compound  space group  case  method  result  experiment
ZrMo2O8  C2/c  -  r²SCAN  κ_lat along the a axis at room temperature from the phonon Boltzmann equation in r2SCAN 2.37 W/(m·K); r2SCAN lattice thermal conductivity κ_L in the b direction at room temperature from the phonon Boltzmann equation 1.91 W/(m·K); lattice thermal conductivity along the c axis at room temperature (BTE, r2SCAN) 2.40 W/(m·K); cutoff MFP giving half of the total lattice thermal conductivity at room temperature by the BTE with the r2SCAN meta-GGA 7.3 nm; direction-averaged phonon thermal conductivity of the isotopically pure crystal at room temperature from the Boltzmann transport equation with r2SCAN 2.30 W/(m·K); four-phonon contribution to the total scattering rate of heat-carrying phonons at room temperature (BTE, r2SCAN) 22.6 %  -
TiMn2GaC2 (titanium manganese gallium carbide)  P63/mmc, no. 194  -  PBEsol  phonon-limited current spin polarization P, maximized over direction 0.00 %; unsigned mean current spin polarisation with phonon scattering alone 0.00 %; minimum eigenvalue of the electron-phonon resistivity tensor ρ_e-ph at room temperature 26.09 micro-ohm cm  -
Sc4Ni4Ge7 (scandium nickel germanide)  I4/mmm, no. 139  (301) face, nonmagnetic calculation  r²SCAN  WF 4.39 eV  -
Rb2MnF6 (rubidium manganese fluoride)  P63mc, no. 186  -  HSE06  computed minimum vertical gap between the valence and conduction bands 5.90 eV; mass density 3.69 g cm⁻³; energy above the convex hull of competing phases -58 meV atom⁻¹  density = 3.98 g/cm³ (hexagonal, K2MnF6 type, X-ray density)